RPBE//rev-vdW-DF2 run on loss of one O atom from adsorbed MoOCl₄ to the Mo(110) surface, leaving MoCl₄* and O*, at a NH precoverage of 5.3 per nm², 1.12 nm² cell (remark: the layer rearranges into a higher form than its reference, and a lower one may exist; any barrier to entering the layer is left out) finished: saddle-point energy with respect to the gaseous reactant = -3.13 eV
optB88-vdW//rev-vdW-DF2 run on HCOOH* → COOH* + H* on Ru(0001) with 1.3 2,4-dimethylpentadienyl ligands per nm² preadsorbed, 1.59 nm² cell, dmpd: 2,4-dimethylpentadienyl (remark: the same calculation in rev-vdW-DF2 missed its lab check on clean surfaces' barriers; the saddle has no imaginary mode on a rigid slab; any barrier to entering the layer is left out) finished: saddle-point energy with respect to the gaseous reactant = -0.56 eV
r²SCAN+rVV10//rev-vdW-DF2 run on the reaction CH3CH(CH3)OH* → CH3CH(CH3)O* + H* on Ir(111) precovered with 1.9 (EtCp) per nm², 1.61 nm² cell (remark: the same calculation in rev-vdW-DF2 missed its lab check on clean surfaces' barriers; any barrier to entering the layer is left out) finished: saddle-point energy with respect to the gaseous reactant = -0.31 eV
optB88-vdW//rev-vdW-DF2 run on reaction Rh(Me-amd)(CO)2* → Rh(CO)2* + Me-amd* on Rh(111) precovered with 23.5 B per nm², 1.57 nm² cell, Me-amd: N,N'-dimethylacetamidinate (remark: the same calculation in rev-vdW-DF2 missed its lab check on clean surfaces' barriers; the layer has a lower arrangement that the search missed; the surface itself rearranges; the search may have missed a lower arrangement of the layer; DFT didn't follow the whole path) finished: saddle-point energy with respect to the gaseous reactant = -2.18 eV